DFT results

DFT-PBE predicts that InCuAu (space group Cmcm) has a near-Fermi-level density of states (DOS, window half-width ≈ 0.2 eV) of 0.278 states/eV per atom.
DFT-r2SCAN predicts that wurtzite AlN (space group P63mc) has a calculated VBM–CBM gap of 4.85 eV. Experimentally, it has a band gap of 6.2 eV (adamantine, 300 K).